DFT results

compound & symmetry & theory & remark & result \\
\hline
HfZr2N & Immm & DFT (PBEsol) & without LO-TO splitting & highest zone-center phonon 569 cm-1 \\
orthorhombic Ca3Mg4Ag2La3 & Imm2 & DFT (PBEsol) & - & longitudinal speed of sound in a polycrystal 3.910 km/s; transverse speed of sound in a polycrystal 2.177 km/s; elastic Debye temperature 237.2 K \\
orthorhombic MgHg2S3 & Imm2 & HISS & - & computed band gap 1.92 eV \\
tetragonal LaAuZn2Ga & I4mm & PBEsol+D3 & - & computed band gap 0.00 eV \\